DFT results

With optB88-vdW//rev-vdW-DF2, we obtain for atomic Cu adsorbed on Al-terminated θ-CuAl2(001) precovered with 6.8 I per nm² (1.46 nm² cell) (remark: the same calculation in rev-vdW-DF2 missed its lab check on clean surfaces; the surface itself rearranges; an adsorbed atom has sunk below the surface; an adsorbed state may be short-lived) a formation energy (against Cu(s)) of -0.22 eV and a change in adsorption energy from the clean surface (positive if weaker) of -0.58 eV. With optB88-vdW//rev-vdW-DF2, we obtain for SiIN(C(CH3)(NCH(CH3)2))(CH(CH3)2) adsorbed on Ni/Si-terminated NiSi(010) (axes b < a < c) (remark: the same calculation in rev-vdW-DF2 missed its lab check) a formation energy (against CH4(g), NH3(g), SiH4(g), HI(g) and H2(g)) of 3.20 eV. Calculations on a Ge vacancy near the SiO2/Si0.75Ge0.25(110) interface (Si0.75Ge0.25 strained to Si) (4.8 Å into Si0.75Ge0.25 from interface 1, 1 Ge/3 Si-bonded site, EF at VBM(Si0.75Ge0.25), Ge reservoir) with HISS (remark: one site in one model; a nearby site is lower; a lower state of another sort isn't counted; not checked against measurements) yield a formation energy (charge 0) of 4.00 eV. With r2SCAN, we obtain for extra Li atom at an interstitial site near the amorphous HfO2/amorphous In3GaZn2O8 interface (0.3 Å into the amorphous In3GaZn2O8 from interface 2, bonded to 4 O + 1 Zn at charge +1, Fermi level at the VBM of amorphous In3GaZn2O8, against bcc Li) (remark: one site in one model; not checked against measurements) a formation energy (charge +1) of -3.53 eV. With HSE06, we obtain for the germanium interstitial (Ge_i) in the vicinity of the interface between HfO2/SiO2 and Si0.75Ge0.25(001) coherently strained to silicon (2.3 Å into the amorphous SiO2 from interface 4, the lower (001) face of Si0.75Ge0.25 against SiO2, bonded to 3 O at charge +2, bonded to 1 H + 1 O + 1 Si at charge 0, Fermi level at the VBM of Si0.75Ge0.25, against Ge) (remark: one site in one model; not checked against measurements) a formation energy (charge +2) of 2.46 eV and a formation energy (charge +1) of 2.37 eV. Calculations on Al(N(CH3)2)(iPr-amd) adsorbed on Al-terminated NiAl(100) (iPr-amd: N,N'-diisopropylacetamidinate) with rev-vdW-DF2 (remark: this method missed its lab check) yield a formation energy (against Al(s), CH4(g), NH3(g) and H2(g)) of 4.82 eV. Calculations on H_i near the interfaces of HfO2 with a SiO2 interlayer on Si(110) (0.6 Å into the Si from interface 1, the upper (110) face of Si against SiO2, bonded to 1 Si at charge +1, bonded to 1 Si at charge -1, Fermi level at the VBM of Si, against H2 molecules) with HISS (remark: one site in one model; not checked against measurements) yield a formation energy (charge +1) of 0.05 eV and a formation energy (charge 0) of 1.64 eV. With RPBE//rev-vdW-DF2, we obtain for SiH3SiH2SiH2 adsorbed on the Si-terminated (10-12) face of TaSi2 after preadsorption of 3.9 N(CH3)2 species per nm² (supercell area of 1.53 nm²) (remark: the same calculation in rev-vdW-DF2 missed its lab check on clean surfaces; the surface itself rearranges; the layer rearranges into a higher form than its reference, and a lower one may exist; an adsorbed state may be short-lived) a formation energy (against SiH4(g) and H2(g)) of 1.58 eV and a change in adsorption energy from the clean surface (positive if weaker) of 1.96 eV. With rev-vdW-DF2, we obtain for CHOH adsorbed on Hf/N-terminated HfN(100) (remark: this method missed its lab check) a formation energy (against CH4(g), H2O(g) and H2(g)) of 1.89 eV. Calculations on interstitial C near the polar-face SiO2/4H-SiC interfaces, model 3 (3.6 Å into the 4H-SiC from interface 2, the C face, (000-1), of 4H-SiC against SiO2, bonded to 1 C + 3 Si at charge +2, bonded to 1 C + 3 Si at charge -2, Fermi level at the VBM of 4H-SiC, against graphite) with HISS (remark: one site in one model; includes a wider rearrangement of the stack; its depth differs with its charge; not checked against measurements) yield a formation energy (charge -1) of 8.07 eV. Calculations on ZrCpCl adsorbed on Al-terminated D023-ZrAl3(110) with rev-vdW-DF2 (remark: this method missed its lab check) yield a formation energy (against Zr(s), CH4(g), HCl(g) and H2(g)) of 1.71 eV. With r2SCAN, we obtain for oxygen vacancy (V_O) in amorphous tin zinc oxide with Sn:Zn = 1:2 (site average, EF at the conduction-band edge, referenced to ½O2) (remark: a learned potential made the glass; not checked against measurements) a formation energy (charge +2) of 2.98 eV. Calculations on SiH3SiHSiH3 adsorbed on Si-terminated IrSi(011) (axes b < a < c) precovered with 7.6 Si per nm² (1.57 nm² cell) with r²SCAN+rVV10//rev-vdW-DF2 (remark: the same calculation in rev-vdW-DF2 missed its lab check on clean surfaces) yield a formation energy (against SiH4(g) and H2(g)) of -1.16 eV. With HSE06, we obtain for an interstitial N2 in amorphous InGaZnO_x (In:Ga:Zn = 1:1:2) (at a void-edge site hosting molecular N2 at q = 0, neither N coordinated to a metal, EF = EC, N2 gas reference) (remark: a learned potential made the glass; not checked against measurements; without dispersion; one site in one model) a formation energy (charge 0) of 0.97 eV. Calculations on a Si vacancy near the interface of SiO2 on relaxed Si0.5Ge0.5(001) (1.8 Å into the Si0.5Ge0.5 from interface 2, at a site bonded to 1 Ge + 1 O + 2 Si, Fermi level at the VBM of Si0.5Ge0.5, against Si) with HISS (remark: one site in one model; the defect moves or rebonds away from this site; not checked against measurements) yield a formation energy (charge +2) of 3.10 eV. With HSE06, we obtain for interstitial Cl in amorphous In-Ga-Zn oxide (In:Ga:Zn = 4:1:1) (at a site where it rests at charge -1 as a chloride ion, with Cl bonded to Zn at 2.33 Å, Zn at 2.52 Å, In at 2.64 Å, Fermi level at the conduction band minimum, against ½Cl2) (remark: a learned potential made the glass; not checked against measurements; one site in one model; includes a lasting rearrangement of the glass) a formation energy (charge -1) of -0.99 eV. Calculations on the hydrogen interstitial (H_i) in the vicinity of the monolayer MoS2/a-Al2O3 interface (0.3 Å into the monolayer MoS2 from interface 2, bonded to 1 O at charge +1, bonded to 1 S at charge -1, Fermi level at the VBM of monolayer MoS2, against H2 molecules) with HISS (remark: one site in one model; not checked against measurements) yield a formation energy (charge 0) of 1.27 eV and a formation energy (charge -1) of 3.28 eV. Calculations on SiHCl2 on the Si-terminated (110) surface of Mo3Si precovered with 14.8 F/nm² (supercell area of 1.35 nm²) with rev-vdW-DF2 (remark: this method missed its lab check on clean surfaces; the surface itself rearranges; the layer rearranges into a higher form than its reference, and a lower one may exist; the layer has a lower arrangement that the search missed; may include a further rebuilding of the surface) yield a formation energy (against HCl(g), SiH4(g) and H2(g)) of -1.78 eV and a change in adsorption energy from the clean surface (positive if weaker) of 1.07 eV. Calculations on CH2CH2OH on Ir(111) precovered with C5HF6O2 (hfac) at 1.9 per nm² (1.61 nm² cell, hfac: hexafluoroacetylacetonate) with RPBE//rev-vdW-DF2 (remark: the same calculation in rev-vdW-DF2 missed its lab check on clean surfaces) yield a formation energy (against CH4(g), H2O(g) and H2(g)) of 3.29 eV. Calculations on BH2 adsorbed on a (211) rhodium surface already carrying 1.7 acetylacetonate groups per square nanometer (1.78 nm² cell, acac: acetylacetonate) with RPBE//rev-vdW-DF2 (remark: the same calculation in rev-vdW-DF2 missed its lab check on clean surfaces; an adsorbed state may be short-lived) yield a formation energy (against BH3(g) and H2(g)) of -1.96 eV. With RPBE//rev-vdW-DF2, we obtain for Al(C2H5)Cp adsorbed on Al/Ru-terminated RuAl(110) (remark: the same calculation in rev-vdW-DF2 missed its lab check; an adsorbate's ring lies on the surface, and has nearly left its metal; some starts fell apart, so it may be short-lived) a formation energy (against Al(s), CH4(g) and H2(g)) of 6.83 eV. With HISS, we obtain for Y_Hf defect near the interface between amorphous HfO2 and the amorphous InGaZn4O7 beneath it (located 0.7 Å from interface 1 within amorphous HfO2, 5 O nearest neighbours, EF at VBM(a-InGaZn4O7), μ referenced to hcp Y, hcp Hf) (remark: one site in one model; a hybrid's energy for a metal is a doubtful reference; not checked against measurements) a formation energy (charge +1) of -0.19 eV and a formation energy (charge -1) of 4.15 eV. With HSE06, we obtain for an As vacancy in the interface region of Al2O3 on As-terminated GaAs(001) (9.4 Å into the GaAs from interface 1, the upper As-terminated (001) face of GaAs against Al2O3, at a site bonded to 4 Ga, Fermi level at the VBM of GaAs, against grey As) (remark: one site in one model; not checked against measurements) a formation energy (charge +3) of 3.08 eV, a formation energy (charge +2) of 3.20 eV, a formation energy (charge +1) of 2.92 eV, a formation energy (charge 0) of 3.68 eV and a formation energy (charge -1) of 4.33 eV. With HSE06, we obtain for extra O atom at an interstitial site near the amorphous SiO2/amorphous InGaZnO4 interface (4.7 Å into the amorphous InGaZnO4 from interface 1, bonded to 1 Ga + 1 In + 1 O at charge +2, bonded to 2 Ga + 2 In at charge -2, Fermi level at the VBM of amorphous InGaZnO4, against O2 molecules) (remark: one site in one model; the defect moves or rebonds away from this site; not checked against measurements) a formation energy (charge 0) of 1.07 eV. With r2SCAN, we obtain for Ga vacancy near the pseudomorphic In0.5Ga0.5As/InP(001) interface (8.1 Å into the In0.5Ga0.5As from interface 1, at a site bonded to 4 As, Fermi level at the VBM of In0.5Ga0.5As, against α-Ga) (remark: one site in one model; the defect moves or rebonds away from this site; not checked against measurements) a formation energy (charge +3) of 3.64 eV and a formation energy (charge 0) of 3.45 eV. With rev-vdW-DF2, we obtain for Ti(cyclo[CCHCHCHCH]) adsorbed on Si/Ti-terminated Ti5Si3(0001) (remark: this method missed its lab check; the program warned about an electronic state) a formation energy (against Ti(s), CH4(g) and H2(g)) of 3.82 eV. With RPBE//rev-vdW-DF2, we obtain for atomic H adsorbed on Al/Rh-terminated RhAl(110) precovered with 4.0 Al(CH3) per nm² (1.01 nm² cell) (remark: the same calculation in rev-vdW-DF2 missed its lab check on clean surfaces) a formation energy (against H2(g)) of -0.26 eV and a change in adsorption energy from the clean surface (positive if weaker) of 0.11 eV. Calculations on NiCl adsorbed on Ni-terminated δ-Ni2Si(100) (axes b < a < c) precovered with 22.9 Ni per nm² (supercell area of 1.05 nm²) with rev-vdW-DF2 (remark: this method missed its lab check on clean surfaces) yield a formation energy (against Ni(s), HCl(g) and H2(g)) of -1.44 eV and a change in adsorption energy from the clean surface (positive if weaker) of -0.09 eV. With optB88-vdW//rev-vdW-DF2, we obtain for CH on the Si-terminated (10-12) surface of NbSi2 precovered with 3.9 Cl/nm² (supercell area of 1.53 nm²) (remark: the same calculation in rev-vdW-DF2 missed its lab check on clean surfaces) a formation energy (against CH4(g) and H2(g)) of 0.54 eV and a change in adsorption energy from the clean surface (positive if weaker) of -0.18 eV. With r2SCAN, we obtain for N on O's site in amorphous InGaZnO4 (at an O site originally bonded to Ga at 1.92 Å, Zn at 2.00 Å, Ga at 2.11 Å, In at 2.25 Å, Fermi level at the conduction band minimum, against ½N2 and ½O2) (remark: a learned potential made the glass; not checked against measurements, and a related check on crystals missed; one site in one model; includes a lasting rearrangement of the glass) a formation energy (charge -1) of 3.91 eV. With optB88-vdW//rev-vdW-DF2, we obtain for N adatom on the Mo(321) surface with an initial NH areal density of 14.4 nm⁻² (supercell area of 1.11 nm²) (remark: the same calculation in rev-vdW-DF2 missed its lab check on clean surfaces; the layer rearranges into a higher form than its reference, and a lower one may exist; the search may have missed a lower arrangement of the layer) a formation energy (against NH3(g) and H2(g)) of -0.24 eV and a change in adsorption energy from the clean surface (positive if weaker) of 0.65 eV. Calculations on extra H atom at an interstitial site near the amorphous ZrO2/amorphous Al2O3 interface (0.3 Å inside a-Al2O3 from interface 2, coordinated by 1 O (q = +1) or 2 Zr (q = -1), EF = EV of a-ZrO2, H2 molecule reference) with HSE06 (remark: one site in one model; not checked against measurements) yield a formation energy (charge -1) of 4.16 eV.